First-principles data

copper metasilicate in Pmma, #51 was studied in r2SCAN+rVV10 (remark: not the ground state), where its maximum atom-resolved spin moment equals 0.696 μB.
Within r²SCAN, MnHf6AsP in P-6, #174 (spins alternating (0001) planes) (remark: doubtful) is found to have a maximum atom-resolved spin moment of 1.574 μB.